First-principles data

Within EAM (force field), Mg2AuCu3 (R-3m) ((0001)-plane biaxial strain: +1.5%, cell clamped out of plane) is found to have a total energy per atom referenced to zero strain of 4.426 meV per atom and a mean in-plane stress σ∥ (positive = tensile) of 2.794 GPa. In (Pm-3m) was studied in DFT (r2SCAN) (remark: doubtful), where its ρ_calc equals 6.775 g/cc. When In (face-centred tetragonal, I4/mmm) is measured, the density is 7.3 g/cm³ (293.2 K).